Computed values

Crystal & Symmetry & Case & Functional & Remark & Substitution energy E_sub [eV] \\
\hline
La2Ir4InGa3 & P-4m2 & Tl substituting for In, 1 in 4 & HSE06 & - & 1.0 \\
AgMgCa4 & P4/mmm & Au_{Ag} defect, 1 in 4 & PET-OMat-S (machine-learned potential) & - & -1.0 \\
Co7Ti4Ge6 & Im-3m & Al_{Co} defect (6-fold site), 1 in 14 & r2SCAN & - & 2.6 \\
BaW2O6 & C2/m & Cs substituting for Ba, 1 in 4 & PBEsol & - & 4.2 \\
Sn7Ru3 & Im-3m & In_{Sn} defect (7-fold site), 1 in 28 & PET-MAD-S 1.6+D3(BJ) (machine-learned potential) & - & 0.3 \\
La4Sb3Bi & I4/mmm & Te substituting for Sb (site 2 of 2), 1 in 12 & vdW-DF3-opt1 & doubtful: it includes the strain energy of another functional's geometry & -1.1 \\
NbWSe3Te & P3m1 & Br substituting for Te (site 2 of 2), 1 in 6 & PET-OMat-S (machine-learned potential) & doubtful: it includes the strain energy of another functional's geometry & 0.3 \\
T′-phase CuLa2O4 & - & Te_{Cu} defect, 1 in 5 & optPBE-vdW & doubtful: it includes the strain energy of another functional's geometry & 0.3 \\
LiKS & P6_3/mmc & Bi_{S} defect, 1 in 8 & WC & doubtful: it includes the strain energy of another functional's geometry & 3.7 \\
TiZrHf2N4 & P3m1 & O_{N} defect (next to 6 Hf), 1 in 16 & MACE-MPA-0 (machine-learned potential) & - & -1.7 \\
rhombohedral BiBaO3 & R-3 & Mo_{Bi} defect (site 2 of 2), 1 in 6 & PBEsol & - & -4.5 \\
β-InSe & - & Ga_{In} defect, 1 in 16 & LDA & doubtful: it includes the strain energy of another functional's geometry & 0.0 \\
Ga2Co2Ir2FeMn & P-4m2 & Ti_{Mn} defect, 1 in 4 & PBEsol & - & -1.6 \\
Nb2ZrHfN4 & P-6m2 & B_{N} defect (next to 3 Nb and 3 Zr), 1 in 16 & PBEsol & - & 2.3 \\
cristobalite-type PNO & I2_12_12_1 & Si_{P} defect, 1 in 12 & r2SCAN & - & -0.1 \\
ilmenite-type SnCaO3 & - & Ba_{Ca} defect, 1 in 6 & SCAN & doubtful: it includes the strain energy of another functional's geometry & 0.9 \\